First-principles data

1. reaction TaH* + H* → Ta* + H2* on N-terminated ε-TaN(10-11): harmonic transition-state theory on rev-vdW-DF2 (remark: this method missed its lab check on barriers; probably too high; no saddle, and the path may rise further; a reactant or product has no intact minimum) log10 of the forward rate constant in s⁻¹ (200 °C, per site at unit coverages) -5.4, log10 of the forward rate constant in s⁻¹ (300 °C, per site at unit coverages) -1.5, log10 of the forward rate constant in s⁻¹ (400 °C, per site at unit coverages) 1.3
2. amorphous InGaZnO₄, O atom (bonded to 2 In and 1 Ga; 2.81 Å from the defect) at interstitial H (charge +1; as a hydroxyl; nearest metals Zn at 2.3 Å, Zn at 2.3 Å, Zn at 2.5 Å, In at 2.6 Å and Ga at 2.9 Å): r²SCAN (remark: not checked against measurements; a learned potential made the glass; without the cell's charged background, about 0.2 eV higher per unit of positive charge; with the core hole its sign may differ) initial-state O 1s binding-energy shift (relative to its element's mean in the defect-free film) -0.42 eV, initial-state O 1s binding-energy shift (relative to the same atom without the defect) 0.05 eV
3. the Σ29 (730)[001] symmetric tilt grain boundary in fcc Al: GGA-PBEsol (remark: not checked against measurements) work of separation 1.79 J/m²
4. the gas-phase oxidative addition RhCl(CO) + H2O → RhH(OH)Cl(CO): r²SCAN-D4//ωB97X-D3(BJ) (remark: the same calculation in ωB97M-V missed its lab check on activation energies) activation enthalpy at 298 K (from separated reactants, triplet path) 107.3 kJ/mol
5. titanium mononitride (TiN) [Fm3̄m, #225], Ni_Ti at the unstable stacking fault along the 1/2[11̄0] slip path on (110): RPBE on r²SCAN geometries (remark: not checked against measurements; the reference site may not be converged; the guest's magnetic state differs between sites) segregation energy (on the site nearest the fault plane, negative if bound) -1.013 eV
6. bulk HfO2 [P21/c], etch reaction HfO2(s) + 4 Hhfac(g) → Hf(hfac)4(g) + 2 H2O(g): rev-vdW-DF2//r²SCAN+rVV10 (remark: only r2SCAN+rVV10 has a lab check's verdict) overall reaction energy per atom removed -0.57 eV
7. gaseous BO, name: boron monoxide: PBE0-D3(BJ)//ωB97X-D3(BJ) (remark: not checked against measurements) vertical ionization energy 13.24 eV, adiabatic ionization energy 13.23 eV, vertical electron affinity 2.36 eV, anion vertical detachment energy 2.45 eV
8. LaNiPO [P4/nmm, #129], DFT-r2SCAN optimised crystal structure: r²SCAN + Boltzmann transport with a constant relaxation time (remark: this method missed its lab check on Hall coefficients for a constant mean free path; a component's sign depends on the scattering that is assumed; so anisotropic that a polycrystal's value can lie far from the mean; numerically unsure, as it hardly conducts in one direction) ordinary weak-field Hall coefficient at 295 K (negative if electron-like) (field along a) -4.47 ×10⁻¹⁰ m³/C, ordinary weak-field Hall coefficient at 295 K (negative if electron-like) (field along c) -1.07 ×10⁻¹⁰ m³/C, ordinary weak-field Hall coefficient at 295 K (negative if electron-like) (averaged over directions) -3.34 ×10⁻¹⁰ m³/C
9. amorphous multicomponent oxide with In, Ga and Zn cations in a mole ratio of 1:3:6, O atom (of a hydroxyl; neighbours Ga at 1.85 Å (which has 5 O), Ga at 2.04 Å (5 O); H at 0.982 Å; 0.98 Å from the defect) at interstitial H (charge +1; as a hydroxyl; nearest metals Zn at 2.4 Å, Ga at 2.4 Å, Ga at 2.5 Å, Ga at 2.5 Å and Zn at 2.6 Å), 1 eV smearing, energy calibration from the experimental ZnO peak position: r²SCAN with half a core hole (remark: such values missed their lab check; a learned potential made the glass; includes a lasting rearrangement of the glass) onset of the O K-edge absorption (where the cross-section reaches 0.25 Mb) 534.50 eV, centroid of the O K-edge absorption (over 528 to 548 eV) 540.56 eV, peak energy of the O K-edge absorption (1st of 2 peaks) 536.7 eV, peak energy of the O K-edge absorption (2nd of 2 peaks) 539.9 eV
10. Ge(100)-(2×1) with OH-Ge-Ge-H dimers, all oriented the same way along the row, reaction O-H* + Ti(OiPr)4 → O-Ti(OiPr)3* + iPrOH (first ligand exchange), in-plane supercell area 1.28 nm²: rev-vdW-DF2//r²SCAN+rVV10 (remark: not checked against measurements) adsorption energy before reaction (negative if bound) -1.14 eV, reaction energy (from the separated reactants to the separated products) -0.78 eV, reaction energy (from the separated reactants to the separated products, at the best site found) -0.83 eV, reaction energy (from the separated reactants to the adsorbed products, before desorption) -1.17 eV, desorption energy of the gaseous product 0.39 eV
11. cluster of 6 Cu atoms on the 2×1-reconstructed Si(100) surface with one Cl adsorbed on each dimer atom, most stable cluster geometry obtained, surface reaction not included: GGA-PBEsol (remark: the same calculation in r2SCAN+rVV10 missed its lab check; an atom lies within the surface; a larger cell may hold a lower, longer shape; rests on an intact structure that is metastable against reacting with the surface) binding energy per atom against isolated adatoms (positive if bound) 0.47 eV, energy to detach one atom as an isolated adatom 0.32 eV, energy per atom relative to the bulk metal 1.11 eV, binding energy per atom against free atoms (positive if bound) 2.97 eV, energy to split into adsorbed clusters of 4 and 2 atoms 0.59 eV, energy to split into adsorbed clusters of 3 and 3 atoms 0.29 eV
12. rhodium aluminide (RhAl) [Pm3̄m, #221], interstitial B (Bᵢ) diffusion, exposed to B₂H₆ and H₂ at 1 bar each, extrapolated from infinite dilution, ignoring compound formation: r²SCAN + harmonic transition-state theory (remark: not checked against measurements) log10 of the permeability in atoms/(m s) (100 °C) -35.5, log10 of the permeability in atoms/(m s) (400 °C) -7.3, log10 of the permeability in atoms/(m s) (800 °C) 5.9
13. non-crystalline SiO₂ with 4.1 surface OH groups per square nanometer, reaction O-H* + Mo(C6H6)2 → O-Mo(C6H6)(C6H6·H)*, 10 Pa gas pressure, 1.45 nm² cell: transition-state theory on HSE06-D3(BJ)//r²SCAN+rVV10 (remark: r2SCAN+rVV10 missed its lab check on sticking probabilities; a lower path may exist; one patch of a glass that a learned potential made; the slab has a lower form) Arrhenius activation energy of the reaction from the adsorbed state (250 °C) 1.13 eV, log10 of the rate constant of the reaction from the adsorbed state in s⁻¹ (250 °C) 1.4, log10 of the reverse rate constant in s⁻¹ (250 °C) 4.6
14. carbon dangling bond back-bonded to three silicon atoms near the interface of SiO₂ on the polar basal faces of 4H-SiC (model #3), 0.7 Å into the 4H-SiC from interface 2, the C face, (000-1), of 4H-SiC against SiO2, total charge 0, reaction: C• + H2 → C-H + H: HSE06 + transition-state theory with a kT/h prefactor (remark: one path at one site in one model; this method missed its lab check) log10 of the zero-point-corrected forward rate per second (at 125 °C) 10.6, log10 of the zero-point-corrected forward rate per second (at 400 °C) 11.8, log10 of the zero-point-corrected reverse rate per second (at 125 °C) 10.9, log10 of the zero-point-corrected reverse rate per second (at 400 °C) 11.9
15. non-crystalline HfO₂ with 6.7 surface OH groups per square nanometer, H2 adsorbed on a full inhibitor layer of aniline (bound by aniline + OH* → C6H6N* + H2O; 4.2 per nm²), in-plane cell area 1.19 nm²: r²SCAN+rVV10 (remark: one patch of a glass that a learned potential made) change in the cell's dipole moment on adsorption (positive if its positive end points outward) 0.01 e Å, zero-point correction to the adsorption energy 0.11 eV, harmonic entropy of adsorption (250 °C, 1 bar) -103 J/(mol K)
16. amorphous multicomponent oxide with In, Ga and Zn cations in a mole ratio of 1:2:1, O atom (bonded to 2 In and 1 Ga at 1.83 to 2.13 Å), pristine, quenched model 2: LAK on r²SCAN geometries (remark: such values missed their lab check; a learned potential made the glass) quadrupole coupling C_Q of ¹⁷O 4.62 MHz
17. amorphous Si3N4 with 4.3 NH2 and 4.3 NH per nm², reaction N-H* + Hf(MeCp)2Me2 → N-Hf(MeCp)2Me* + CH4 (Hf(MeCp)2Me2 = dimethylbis(methylcyclopentadienyl)hafnium) at a full inhibitor layer of acetylacetone (enol) (bound by Hacac + NH2* → C5H7O2* + NH3; 3.4 per nm²), less one molecule per cell,, 1.16 nm² cell, gas at 10 Pa: transition-state theory on optB88-vdW//r²SCAN+rVV10 (remark: not checked against measurements; its edge-sharing tetrahedra may be unusually reactive; one patch of a glass that a learned potential made; the slab has a lower form; with estimated vibrations) Arrhenius activation energy of the reaction from the adsorbed state (250 °C) 2.41 eV, log10 of the rate constant of the reaction from the adsorbed state in s⁻¹ (250 °C) -12.0, log10 of the reaction probability per collision (250 °C) -20.2
18. cubic yttrium(III) oxide [Ia3̄, #206], interstitial Pd atom: r²SCAN (remark: this charge state isn't settled) Bader charge of the Pd atom (defect charge +2) 0.70 e
19. bare Ir(111) slab, Mo atom (bonded to 5 Cl, and to 3 Ir of the surface) of intact adsorbed MoCl5, 0.98 nm⁻² coverage: r²SCAN ΔSCF on r²SCAN+rVV10 geometries (remark: its lab check passed, but had no case like this; may be in another magnetic state; its calibration, in a metal, may not carry over; less sure for a transition metal in a compound) core-level Mo 3d5/2 binding energy (from the Fermi level, calibrated to one measured line) 228.65 eV
20. F atom loss from gaseous C₂F₅ to form C₂F₄, parent molecule: pentafluoroethyl radical: PBE0-D3(BJ)//ωB97X-D3(BJ) (remark: not checked against measurements) bond dissociation energy at 0 K 3.15 eV
21. gas-phase reaction CH3CH(CH3)NCHCH3 → CH3CHCH3 + CH3CHN: rev-vdW-DF2//PBE0-D3(BJ) (remark: not checked against measurements) reaction enthalpy at 298 K 306.3 kJ/mol
22. amorphous In-Zn mixed oxide with a molar In-to-Zn ratio of 2:1, O atom (bonded to 2 In and 1 Zn; 3.89 Å from the defect) at an O vacancy holding one H (charge +1; as H on metal; the missing O was bonded to 3 In; nearest metals In at 2.0 Å, In at 2.1 Å, In at 2.8 Å, In at 3.3 Å and In at 3.7 Å): r²SCAN (remark: not checked against measurements; a learned potential made the glass; without the cell's charged background, about 0.2 eV higher per unit of positive charge; with the core hole its sign may differ) initial-state O 1s binding-energy shift (relative to its element's mean in the defect-free film) -0.40 eV, initial-state O 1s binding-energy shift (relative to the same atom without the defect) 0.06 eV
23. gaseous Ge(NH2)4, name: tetraaminogermane: B2GP-PLYP-D3(BJ)//ωB97X-D3(BJ) (remark: not checked against measurements) vertical ionization energy 9.07 eV, adiabatic ionization energy 8.53 eV
24. free pair of neutral niobium and ruthenium atoms, lowest-energy state found, zero impact parameter, as a function of c.m. collision energy: scalar-relativistic CCSD(T) (remark: not checked against measurements) distance of closest approach (at 1 eV) 1.588 Å, distance of closest approach (at 3 eV) 1.549 Å, distance of closest approach (at 10 eV) 1.457 Å, distance of closest approach (at 30 eV) 1.313 Å, distance of closest approach (at 100 eV) 1.107 Å, distance of closest approach (at 300 eV) 0.902 Å